* clean (110) surface of tungsten, reaction Hf(NMe2)4 → C8H23HfN4* + H* (by C-H scission; Hf(NMe2)4 = tetrakis(dimethylamido)hafnium) at a full inhibitor layer of hexanethiol (bound by HexSH → C6H13S* + ½ H2; 6.1 per nm²), 1.48 nm² cell: optB88-vdW//r2SCAN+rVV10 (remark: not checked against measurements; from a constrained structure, not a true saddle; the inhibitors move aside, over an unknown barrier) TS energy relative to separated reactants 10.68 eV, barrier height measured from the adsorbed state 11.25 eV, inhibitor-induced shift in transition-state energy (inhibited minus uninhibited surface, each at its best site) 13.60 eV